According to DFT (r2SCAN), ReBe2 in P63/mmc has a shear modulus of 190 GPa and a Young modulus of 457 GPa. According to r2SCAN+rVV10, Na2Y2Sb2O in I4/mmm, No. 139 has a shear modulus of 44 GPa and a Young modulus of 107 GPa. At the DFT (r2SCAN) level, CrH3TeO6 in R3, No. 146 shows a shear modulus of 83.7 GPa and a Young modulus of 191 GPa. At the DFT (r2SCAN) level, BaInGa in P6_3mc, No. 186 shows a shear modulus of 23 GPa and a Young modulus of 56 GPa. At the DFT (r2SCAN) level, BaSrMo2O6 in P4/mmm, No. 123 shows a shear modulus of 89 GPa and a Young modulus of 230 GPa. According to DFT (r2SCAN), rhombohedral Gd2Co17 has a shear modulus of 60 GPa and a Young modulus of 159 GPa. At the r2SCAN+rVV10 level, Cu2HfCl4F2 in Fmmm, No. 69 shows a shear modulus of 14 GPa and a Young modulus of 36 GPa. According to DFT (r2SCAN), Ti3Mn3BP2 in P-62m (no spin) has a shear modulus of 161 GPa and a Young modulus of 391 GPa.